Calculated properties

[LDA] ordered AlP0.5Sb0.5 in P-4m2, uniaxial [001] strain of +1.5%, laterally clamped: orientationally averaged effective hole mass (harmonic average) = 0.230 m₀, energy difference ΔE with respect to the unstrained lattice = 1.694 meV per atom, σ_uniaxial (tensile > 0) = 1.530 GPa
[WC] rocksalt BaSe in Fm-3m, at p = 3 GPa: orientationally averaged effective hole mass (harmonic average) = 0.434 m₀